compound & symmetry & system & method & theoretical band gap [eV] \\
\hline
Al$_2$GaP$_3$ & P3m1, No. 156 & +1.6% uniaxial deformation along [0001], cell otherwise fixed & r2SCAN & 1.84 \\